Simulation summary

[LDA] Li2CoGeO4 (space group P2/m): net spin moment = 0.37 μB per atom
[GGA-PBE] CoPt2Ni (space group Cmmm): net spin moment = 0.85 μB per atom
[PBE+U] Rb2VW5O18 (space group Cmmm): net spin moment = 0.04 μB per atom
[LAK] MnCoNi6 (space group P4/mmm): net spin moment = 1.29 μB per atom
[GGA-PBE] HfMoWTiO8 (space group Pmmm), -1% biaxial strain in the (100) plane: net spin moment = 0.23 μB per atom
[r²SCAN] WTa5Cr2N8 (space group C2/m) (remark: doubtful: the run may have ended in a false, metastable or unconverged electronic or spin state): net spin moment = 0.00 μB per atom
[PBE+U] VIr2O6 (space group P4_2/mnm): net spin moment = 0.00 μB per atom
[optB86b-vdW] Fe3Co2Pd (space group P-3m1): net spin moment = 2.00 μB per atom
[GGA-PBEsol] YMn3V3Ge6 (space group P6mm), in the YMn3Nb3Ge6 lattice: net spin moment = 0.50 μB per atom
[HSE06] La2Co2O3Se2 (space group I4/mmm), collinear AFM, moments changing sign from one (101) plane to the next: net spin moment = 0.00 μB per atom
[PBE+D3(BJ)] Hf2ZrVSe8 (space group P-3m1), -1% biaxial strain parallel to (0001): net spin moment = 0.09 μB per atom
[r²SCAN] CsNdO2 (space group I4_1/amd): net spin moment = 0.75 μB per atom
[HSE06] La2Mn2N3Cl3 (space group P-6m2): net spin moment = 0.80 μB per atom
[GGA-PBE] PdFe (space group Pm-3m), on the lattice of CoFe: net spin moment = 1.60 μB per atom; vs measured: unstrained PdFe (disordered fcc, Fm-3m): saturation moment per atom = 1.5 μB (298 K, atomically disordered)
[r²SCAN] K3CuMnO4 (space group Cmcm): net spin moment = 0.45 μB per atom
[GGA-PBE] Fe2PCl, sheet: net spin moment = 1.29 μB per atom
[GGA-PBE] Fe2Pt3Ni3 (space group Cmmm), -1.5% uniaxial strain along [010]: net spin moment = 1.20 μB per atom
[GGA-PBE] SrLaFeO4 (space group Cmcm): net spin moment = 0.51 μB per atom
[RPBE] CoCuAl4O8 (space group F-43m): net spin moment = 0.29 μB per atom
[GGA-PBEsol] Mn3SnN (space group Pm-3m), in the Mn3GaN lattice: net spin moment = 0.43 μB per atom; vs measured: unstrained Mn3SnN (perovskite, Pm-3m): saturation moment per atom = 0.396 μB (ferromagnetic, per Mn atom)
[GGA-PBEsol] Co2NiCu2Al5 (space group P4mm), +1.5% biaxial strain in the (001) plane, other dimensions held: net spin moment = 0.08 μB per atom
[LDA] Co4AlSi (space group P-6m2): net spin moment = 0.23 μB per atom
[PBE+U] Co2BiNO6 (space group Cmcm): net spin moment = 0.00 μB per atom
[LDA] Ga2MnGeTe5 (space group P3m1): net spin moment = 0.38 μB per atom
[r²SCAN] La3NiPbO8 (space group Cmcm): net spin moment = 0.23 μB per atom
[optB88-vdW] MnNiAs2 (space group P-3m1), (0001) in-plane biaxial strain of -3.6%, no out-of-plane cell relaxation (remark: not the ground state): net spin moment = 0.50 μB per atom
[LDA] Ni6MnSe8 (space group Fm-3m): net spin moment = 0.15 μB per atom
[PBE+U] NaBaCoF6 (space group Cc): net spin moment = 0.44 μB per atom
[PBE+U] Sr3MgCoO6 (space group R-3c), collinear AFM, moments changing sign from one (0001) plane to the next: net spin moment = 0.00 μB per atom
[GGA-PBE] Mn2Cd3Ga7 (space group C2/m): net spin moment = 0.00 μB per atom
[TPSS] NiO (space group Fm-3m), +1.5% biaxial strain in the (001) plane, other dimensions held (remark: not the ground state): net spin moment = 0.99 μB per atom
[GGA-PBEsol] Fe9CoPd2 (space group P4/mmm): net spin moment = 2.20 μB per atom